Calculated properties

crystal; case; method; result
product complex of the gas-phase protolysis Ir(Me-amd)(CO)2 + HCl → IrCl(CO)2 + HMe-amd; "singlet; HMe-amd: N,N'-dimethylacetamidine, Me-amd: N,N'-dimethylacetamidinate"; ωB97X-D3(BJ); "H-N distance (bond that the reaction forms) 1.01 Å; H-N Mayer bond order (bond that the reaction forms) 0.93"
reactant complex of the gas-phase reaction Ru(acac)2(CO) + cyclo[NHSiH2NHSiH2] → RuH(cyclo[NSiH2NHSiH2])(acac)2(CO); "singlet; second reactant: a molecular model of a silazane ring of two Si; surface modeled: silicon nitride; acac: acetylacetonate"; ωB97X-D3(BJ); "H-N distance (bond that the reaction breaks) 1.01 Å; H-N Mayer bond order (bond that the reaction breaks) 0.90; Ru-H distance (bond that the reaction forms) 2.54 Å; Ru-H Mayer bond order (bond that the reaction forms) 0.05; Ru-N distance (bond that the reaction forms) 2.14 Å; Ru-N Mayer bond order (bond that the reaction forms) 0.45"
gas-phase reaction MoO2(acac)2 + cyclo[NHSiH2NHSiH2] → MoO(cyclo[NSiH2NHSiH2])(acac)2(OH); "second reactant: a molecular model of a silazane ring of two Si; surface modeled: silicon nitride; acac: acetylacetonate"; ωB97X-V; "H-N distance (broken bond, in the product) 3.57 Å; H-N Mayer bond order (broken bond, in the product) 0.00; Mo-N distance (new bond in the product) 1.91 Å; Mo-N Mayer bond order (new bond in the product) 1.10; H-O distance (new bond in the product) 1.02 Å; H-O Mayer bond order (new bond in the product) 0.84"